Simulation summary

At the TM level, hexagonal LaIr3Pt2 (space group P6/mmm) shows a formation enthalpy of -0.43 eV per atom.